First-principles data

| Formula | Method | Remark | Harmonic free energy of adsorption at 10 Pa (200 °C) [eV] | Harmonic free energy of adsorption at 10 Pa (300 °C) [eV] | Harmonic free energy of adsorption at 10 Pa (400 °C) [eV] |
|---|---|---|---|---|---|
| SiF2 on Si-terminated hexagonal MoSi2(10-11) | optB88-vdW//rev-vdW-DF2 | the same calculation in rev-vdW-DF2 missed its lab check on binding energies | -0.81 | -0.55 | -0.30 |
| CH3OH adsorbed on Mo(321) | r2SCAN+rVV10//rev-vdW-DF2 | the same calculation in rev-vdW-DF2 missed its lab check on binding energies | 0.00 | 0.23 | 0.47 |
| TiCpCl3 adsorbed on Si-terminated C54-TiSi2(111) | r2SCAN+rVV10//rev-vdW-DF2 | the same calculation in rev-vdW-DF2 missed its lab check on binding energies | 0.71 | 0.97 | 1.23 |
| CH2CCO adsorbed on the Rh(111) surface | optB88-vdW//rev-vdW-DF2 | the same calculation in rev-vdW-DF2 missed its lab check on binding energies | -1.64 | -1.36 | -1.08 |